Computed values

| Compound | Case | Functional | Result |
|---|---|---|---|
| polar orthorhombic (Pca21) ZrO2 with N on 3.12% of the anion sites and compensating vacancies on 1.56% of the O sites | (001) film at 0% biaxial strain, Zr32O61N2 cell, uniform polarization reversal through the tetragonal structure | r2SCAN+rVV10 | volume per cation at the transition state 34.04 Å^3; theoretical bandgap (at the transition state) 3.77 eV |
| (Zn, Ge)-codoped w-GaN with Zn on 16.7% and Ge on 16.7% of cation sites | cell relaxed to zero stress, single Ga32Zn8Ge8N48 SQS, all units switched together via the layered hexagonal phase | r2SCAN+rVV10 | volume per cation at the transition state 22.24 Å^3; saddle-point c/a ratio 1.421; theoretical bandgap (at the transition state) 1.09 eV |